DFT results

unpassivated silicon (100) in the p(2×2) tilted-dimer structure, surface Si atom (bonded to 3 Si, and to F of the adsorbate; 0.3 Å below the adsorbate-free surface's top heavy atom; one of 3 alike) beside reacted ClF3 (split into Cl (on Si) and 3 × F (on Si)), coverage = 0.85/nm2; r²SCAN+rVV10 (remark: other products may be lower); Si-Si bond length (min) 2.36 Å; longest Si–Si bond 2.42 Å; surface–adsorbate Si–F bond length 1.61 Å